HISS+SOC run on La₂Hf₂O₅Se₂ in I4/mmm finished: calculated E_g (direct) = 2.969 eV